DFT results

According to DD-PBE0 on HSE06 geometries, Sn on Hf's site next to W on Hf's site in monoclinic HfO2 [P21/c] (charge +1, spin 1/2, about C1 symmetry, nucleus: W with 7 O at 1.93 to 2.21 Å, part of the defect and with the most spin) has a N↑ − N↓ in the atom's Voronoi cell of 0.748 electrons.
According to DD-PBE0 on HSE06 geometries, Sc_Si–Si_C in 4H-carborundum [P6_3mc] (4H polytype, charge 0, spin 1/2, on the quasi-cubic site of C and the quasi-cubic site of Si, about C3v symmetry, nucleus: Si with 3 Si at 2.17 to 2.18 Å and 1 Sc at 2.53 Å, part of the defect and with the most spin) has a N↑ − N↓ in the atom's Voronoi cell of 0.453 electrons.